Task: estimate the r2SCAN+DMFT at 600 K result for GaV3O8 (Cm).
Answer: share of one kind of magnetic ion in the states at the poorer edge of the gap by DMFT 33 %

Task: estimate the PBEsol+DMFT at 600 K result for Fe5(PO4)4 (P-1) (double counting: following, bands: pbesol, kelvin: 600).
Answer: share of one kind of magnetic ion in the states at the poorer edge of the gap by DMFT 85 %

Task: estimate the PBEsol+DMFT at 600 K result for FeAlF5 (Immm).
Answer: share of one kind of magnetic ion in the states at the poorer edge of the gap by DMFT 94 %

Task: estimate the r2SCAN+DMFT at 600 K result for Gd2Ni2O5 (P4/mmm).
Answer: share of one kind of magnetic ion in the states at the poorer edge of the gap by DMFT 60 %

Q: What does r2SCAN+DMFT at 600 K give for Gd2NiO4 (I4/mmm)?
A: The share of one kind of magnetic ion in the states at the poorer edge of the gap by DMFT is 0.00 %.

Q: What does r2SCAN+DMFT at 600 K give for Y3VO6 (Ia-3) (double counting: following, bands: r2scan, kelvin: 600)?
A: The share of one kind of magnetic ion in the states at the poorer edge of the gap by DMFT is 85 %.

Task: estimate the r2SCAN+DMFT at 600 K result for Rb2Ti4O9 (rubidium tetratitanate) (C2/m).
Answer: share of one kind of magnetic ion in the states at the poorer edge of the gap by DMFT 0.00 %

Task: estimate the PBEsol+DMFT at 600 K result for La7Mo7O30 (R-3).
Answer: share of one kind of magnetic ion in the states at the poorer edge of the gap by DMFT 2 %

Q: What does r2SCAN+DMFT at 600 K give for MoO(PO4) (Cc)?
A: The share of one kind of magnetic ion in the states at the poorer edge of the gap by DMFT is 76 %.

Task: estimate the PBEsol+DMFT at 600 K result for KFeF4 (potassium tetrafluoroferrate(III)) (Cmcm).
Answer: share of one kind of magnetic ion in the states at the poorer edge of the gap by DMFT 51 %

Q: What does r2SCAN+DMFT at 600 K give for Ba6Ni5O15 (R32)?
A: The share of one kind of magnetic ion in the states at the poorer edge of the gap by DMFT is 0.00 %.

Task: estimate the PBEsol+DMFT at 600 K result for Mg3FeO4 (C2/m).
Answer: share of one kind of magnetic ion in the states at the poorer edge of the gap by DMFT 87 %

Task: estimate the r2SCAN+DMFT at 600 K result for MgNiAs2O6 (P1) (double counting: following, bands: r2scan, kelvin: 600).
Answer: share of one kind of magnetic ion in the states at the poorer edge of the gap by DMFT 15 %

Q: What does r2SCAN+DMFT at 600 K give for Ni2Te3O8 (C2/c)?
A: The share of one kind of magnetic ion in the states at the poorer edge of the gap by DMFT is 1 %.